alpha-CaF2, Cl(F) defect, with the pure elements as reservoirs by r2SCAN with HSE06 band edges (remark: not checked against measurements) → formation energy with Fermi level in mid gap 3.63 eV, most stable charge with Fermi level in mid gap 0.00 e
antipolar orthorhombic (Pbca) ZrO2 doped with 6.25 cat.% Sc, charge-compensated by oxygen vacancies on 1.56% of the O sites, clamped to the polar phase's (111) plane at +2% biaxial strain, in its own lowest orientation, one quasi-random Zr30Sc2O63 cell by LDA (remark: not checked against measurements) → energy relative to the polar Pca21 film -2.6 meV per formula unit
beta-Si3N4 (0001) with 6.0 OH and 6.0 NH groups per nm², bis(ethylcyclopentadienyl)ruthenium adsorbed on a full inhibitor layer of (dimethylamino)trimethylsilane (bound by SiMe3(NMe2) + H* → SiC3H9* + C2H7N; 2.0 per nm²), 1.50 nm² cell by transition-state theory on rev-vdW-DF2//r2SCAN+rVV10 (remark: not checked against measurements; the slab has a lower form; with estimated vibrations) → log10 of the rate constant of molecular desorption in s⁻¹ (150 °C) 12.9
reactant complex of the gas-phase reaction Al(CH3CH(CH3)O)(CH3)2 + SiF(OH)(OSiH3)2 → Al(OSiF(OSiH3)2)(CH3)2 + CH3CH(CH3)OH, singlet; second reactant: a molecular model of a silanol beside a fluoride; surface modeled: silica by r2SCAN-D4//ωB97X-D3(BJ) (remark: not checked against measurements) → enthalpy at 298 K relative to the separated reactants -94.4 kJ/mol
HfCl4 adsorbed on α-quartz SiO2(0001) with 9.7 geminal silanols per nm², coverage 0.70 per nm², intact by rev-vdW-DF2//r2SCAN+rVV10 (remark: the same calculation in r2SCAN+rVV10 missed its lab check) → adsorption energy (negative if bound) -0.83 eV
Al(CH3CH(CH2)CH3)F2/Al3Ti(110) (Al-terminated) by detailed balance with unit sticking on RPBE//rev-vdW-DF2 (remark: the same calculation in rev-vdW-DF2 missed its lab check on binding energies) → log10 of the desorption rate constant in s⁻¹ (200 °C) 7.3, log10 of the desorption rate constant in s⁻¹ (300 °C) 9.1, log10 of the desorption rate constant in s⁻¹ (400 °C) 10.4
porous organosilicate glass (SiCOH) with two methyl groups to three Si (modelled as Si27C18O45H54), reaction Si-O + HCl → Si-Cl + H-O of one molecule with one Si-O bond, mean over 3 typical bonds by rev-vdW-DF2 on r2SCAN+rVV10 geometries (remark: the same calculation in r2SCAN+rVV10 missed its lab check on reaction energies; the glass is a bond-switching model) → reaction energy (from the free gas and the empty glass, negative if favourable) 0.47 eV
one Na atom on free-standing pristine monolayer h-BN, at 6% biaxial tension by r2SCAN+rVV10 (remark: this method missed its lab check) → binding energy (at its deepest site, against the free atom, positive if bound) 0.14 eV, energy relative to the free atom (at the transition state for passing through) 6.53 eV, energy relative to bulk Na (at its deepest site) 0.99 eV, energy relative to bulk Na (at the transition state for passing through) 7.67 eV
substitutional La_Hf defect at the (110) 180° domain wall of Pca2_1 Hf0.5Zr0.5O2, with the tetragonal pattern reversed and the polar layers in register, cations ordered in planes that alternate along c, charge -1, defect at (0.5, 0.5, 0) of the non-polar parent's cell, one defect per 74 Å² of wall by r2SCAN+rVV10 → shortest bond of La (at its best place at the wall) 2.22 Å, Bader charge of La (at its best place at the wall) 2.13 e, shortest bond of La (in its preferred domain) 2.21 Å, Bader charge of La (in its preferred domain) 2.14 e
dissociation of adsorbed SiH2I into adsorbed SiH2 and I on Mo/Si-terminated tetragonal MoSi2(110) by optB88-vdW//rev-vdW-DF2 (remark: not checked against measurements) → reaction energy (each species adsorbed separately) -0.35 eV
Ge-substituted InP (F-43m, 3.7% Ge occupancy on the P site, 7.3×10²⁰ cm⁻³), periodic array of neutral dopants, at the undoped r2SCAN+rVV10 lattice, no spin-orbit coupling by TASK on r2SCAN geometries (remark: not checked against measurements) → spectral weight kept by the unfolded band (at the Fermi surface) 66 %, share of the band on Ge (at the Fermi surface) 16 %, share of the band on the replaced atom before doping (at the Fermi surface) 2.8 %
gaseous In(OAc), name: (acetato)indium by ωB97M-V//ωB97X-D3(BJ) → In 5p share of the extra electron's orbital in the relaxed anion 98 %, root-mean-square radius of the extra electron's orbital in the relaxed anion 2.8 Å
monoclinic Ga2O3, Sb(Ga) defect, octahedral Ga site, neutral, 1e20 defects/cm³ by PBEsol (partly with r2SCAN force constants) + T-matrix and Boltzmann transport (remark: the same calculation in r2SCAN missed its lab check) → mean phonon-defect scattering rate from the mass change alone (1.5 THz) 0.34 ns⁻¹, mean phonon-defect scattering rate from the mass change alone (2 THz) 1.6 ns⁻¹, mean phonon-defect scattering rate from the mass change alone (3 THz) 17 ns⁻¹, mean phonon-defect scattering rate from the mass change alone (4 THz) 27 ns⁻¹, mean phonon-defect scattering rate from the mass change alone (6 THz) 12 ns⁻¹
interstitial H in non-crystalline Ga-Zn oxide of metal ratio Ga:Zn = 5:1, charge 0, with H bonded to Zn at 1.93 Å, Ga at 2.16 Å, and 2.29 Å from the nearest O by r²SCAN (remark: a learned potential made the glass) → Bader charge of H -0.07 e
ferroelectric LiNbO3 (space group No. 161), Al(i) defect by HSE06 (remark: a lower state may be missing; the guest may have taken a host atom's site; this method missed its lab check on levels) → emission width at 300 K (hole capture at charge +2) 0.61 eV
clean α-Al2O3(0001), F atom (bonded to Mo; F-Mo 1.83 Å; one of 3 alike) of intact adsorbed MoF6, coverage 0.73 per nm² by r2SCAN ΔSCF on r2SCAN+rVV10 geometries (remark: its lab check passed, but had no case like this; partly dissociated, with a bond stretched by over 18%; at best metastable, as a reacted form is lower; a bond of the surface opens; less sure, as electrons probably drifted into a level that the hole pulls down) → core-level F 1s binding energy (from the vacuum level of the adsorbate-free surface, calibrated to one measured line) 690.55 eV
LaPd2Sb2 (space group No. 129), r2SCAN structure by PBEsol + Boltzmann transport with a constant relaxation time (remark: the same calculation in r2SCAN missed its lab check on Hall coefficients for a constant mean free path) → ordinary weak-field Hall coefficient at 295 K (negative if electron-like) (field along a) 5.86 ×10⁻¹⁰ m³/C, ordinary weak-field Hall coefficient at 295 K (negative if electron-like) (field along c) -2.54 ×10⁻¹⁰ m³/C, ordinary weak-field Hall coefficient at 295 K (negative if electron-like) (averaged over directions) 3.06 ×10⁻¹⁰ m³/C
clean, distorted cubic TaN(100) surface, Cl atom (bonded to Al) of intact adsorbed AlCl3, coverage 0.65 per nm² by PBEsol ΔSCF on r2SCAN+rVV10 geometries (remark: its lab check passed, but had no case like this; the thin slab distorts; the surface is metastable, as it has a lower form; the slab is probably too thin, so it may be 0.4 eV off) → core-level Cl 2p3/2 binding energy (from the Fermi level, calibrated to one measured line) 200.16 eV
Pt2CdZn (space group P4/mmm), r2SCAN structure by HSE06 → ballistic conductance per area (across the (001) plane) 0.752 ×10¹⁵ S/m², ballistic conductance per area (across the (100) plane) 0.613 ×10¹⁵ S/m², ballistic conductance per area (across the (110) plane) 0.547 ×10¹⁵ S/m², ballistic conductance per area (across the (101) plane) 0.603 ×10¹⁵ S/m², ballistic conductance per area (across the (111) plane) 0.571 ×10¹⁵ S/m²
self-trapped holes (a peroxide at charge +2) in amorphous In2O3, on atoms within a few Å of an O site at the top of the valence band, originally bonded to In at 2.03 Å, In at 2.07 Å, In at 2.07 Å by DD-PBE0 (remark: a learned potential made the glass; not checked against measurements, and a related check on crystals missed; one site in one model) → transition level below conduction band (+2/0) 1.32 eV, transition level above valence band (+2/0) 1.34 eV
the gas-phase reaction SiMe3Cl → SiMe2Cl + Me by CCSD(T)//PBE0-D3(BJ) → bond dissociation enthalpy at 298 K 387.4 kJ/mol
gas-phase reaction Ir(EtCp)(cod) → Ir(EtCp) + cod, cod: 1,5-cyclooctadiene by rev-vdW-DF2//PBE0-D3(BJ) (remark: not checked against measurements) → reaction enthalpy at 298 K 492.0 kJ/mol
reaction Ni(dmap)2(g) + 2 SiH4(g) → NiSi2(s) + CH3N(CH3)CH2C(CH3)O(g) + CH3NCH2(g) + 3/2 C2H2(g) + 11/2 H2(g) + H2O(g), dmap: 1-dimethylamino-2-propoxide by CCSD(T) with measured sublimation enthalpies and rev-vdW-DF2's formation energy of the solid → reaction enthalpy at 298 K 3.57 eV
reaction Ir(Cp)* → Ir(cyclo[CCHCHCHCH])* + H* on Ir(111) by harmonic transition-state theory on optB88-vdW//rev-vdW-DF2 (remark: the same calculation in rev-vdW-DF2 missed its lab check on barriers) → log10 of the forward rate constant in s⁻¹ (200 °C) -2.6, log10 of the forward rate constant in s⁻¹ (300 °C) 0.0, log10 of the forward rate constant in s⁻¹ (400 °C) 1.8, log10 of the backward rate constant in s⁻¹ (300 °C, per site at unit coverages) 6.8
substitutional Ta_Hf defect at the (010) 180° domain wall of Pca2_1 Hf0.5Zr0.5O2, with the tetragonal pattern reversed and the polar layers in register, which is locally Pbca, cations ordered in planes that alternate along c, charge +1, defect at (0, 0, 0) of the non-polar parent's cell, one defect per 53 Å² of wall by PBEsol on r2SCAN+rVV10 geometries (remark: not checked against measurements; uncorrected for its images' field, which can attract the wall) → binding energy to the wall (positive if they attract) -0.005 eV, size of its energy difference between the two domains 0.000 eV
bond scission of adsorbed HCHO that gives CH2* and O* on molybdenum (321) by harmonic transition-state theory on r2SCAN+rVV10//rev-vdW-DF2 (remark: the same calculation in rev-vdW-DF2 missed its lab check on barriers) → log10 of the forward rate constant in s⁻¹ (200 °C) 10.8, log10 of the forward rate constant in s⁻¹ (300 °C) 11.2, log10 of the forward rate constant in s⁻¹ (400 °C) 11.5, log10 of the backward rate constant in s⁻¹ (300 °C, per site at unit coverages) -2.7, log10 of the reaction probability per collision from the gas (300 °C) 0.0
bare Si(100), with buckled dimers (p(2×2)), N atom (bonded to 2 C and Zr) of intact adsorbed ZrCp(NMe2)3, coverage 0.85 per nm² by HSE06 ΔSCF on r2SCAN+rVV10 geometries (remark: not checked against measurements; partly dissociated, with a bond stretched by over 18%) → core-level N 1s binding-energy shift (relative to N bonded to 2 C and Zr in gaseous ZrCp(NMe2)3) 0.25 eV
two-atom system of uncharged Na and Cd in free space, lowest electronic state found, spin-unrestricted by scalar-relativistic Hartree-Fock (remark: unlike r2SCAN's) → net number of unpaired spins (0.5 Å apart) 3, net number of unpaired spins (0.7 Å apart) 3
polar orthorhombic (Pca21) ZrO2 with Al on 6.25% of the cation sites and compensating vacancies on 1.56% of the O sites, (111) film at +2% biaxial strain, one quasi-random Zr30Al2O63 cell, uniform polarization reversal with oxygen crossing the cation planes, through Pbcm by HSE06 on r2SCAN+rVV10 geometries (remark: the polar phase is strongly distorted) → calculated band gap (at the transition state) 4.99 eV
bare W(110) slab, reaction HfCl4 → HfCl3* + Cl* at a full inhibitor layer of hexafluoroacetylacetone (enol) (bound by Hhfac → C5HO2F6* + ½ H2; 2.0 per nm²), less one molecule per cell,, 1.48 nm² cell, gas at 10 Pa by transition-state theory on r2SCAN+rVV10 (remark: not checked against measurements; the product can fall back, so it assumes a further step that takes 1 s; with estimated vibrations) → log10 of the net rate per site in s⁻¹, ignoring competing reactions (150 °C) 3.0, log10 of the net rate per site in s⁻¹, ignoring competing reactions (250 °C) 2.5, log10 of the net rate per site in s⁻¹, ignoring competing reactions (350 °C) 2.2
Ca and Zr co-doped wurtzite AlN (4.17% and 4.17% of cation sites, respectively), stress-free, one quasi-random Al44Ca2Zr2N48 cell by LDA → static permittivity perpendicular to c (at fixed strain) 8.66, static permittivity along c (at fixed strain) 10.75
m-ZrO2(-111) hydroxylated with 4.5 bridging OH nm⁻², reaction O-H* + HfCl4 → O-HfCl3* + HCl, 1.33 nm² cell by ωB97M-V//r2SCAN+rVV10 (remark: not checked against measurements) → reaction energy (from the separated reactants to the adsorbed products) -2.51 eV, reaction energy (from the separated reactants to the separated products) -2.00 eV, desorption energy of the gaseous product 0.51 eV